First-principles data

Nb6BC3 in C2, point defect V_C[0] (next to 1 B), supercell size: 30 atoms, reference: pure elements by r2SCAN → ΔE_f 1.2 eV
LiFeP in P4/nmm, (100) surface, 5.5 Å film by PBE (remark: doubtful: it includes the strain energy of another functional's geometry) → surface energy 1.6 J/m²